crystal  space group  case  functional  remark  result
GaAlAsBi  R3m  on the lattice of GaAlAsSb  HISS+SOC  doubtful: the k-points may have missed a band edge, or a crossing of bands  calculated direct gap Eg,dir 0.388 eV
Cu2GeCl6  R-3  -  HSE06+D3  -  softest optical mode frequency at q = 0 (negative if unstable) 47.12 1/cm
La4Se3O4  Amm2  -2.4% equibiaxial strain in (010), other strain components zero  DFT-r2SCAN  -  average nearest-neighbor distance 2.445 angstrom; shortest O nearest-neighbour distance 2.346 angstrom; maximum first-shell O–neighbour separation r_max 2.426 angstrom
Tl2PbI4  C2/m  -  DFT-HSE06  -  cell volume per atom 45 Å3/atom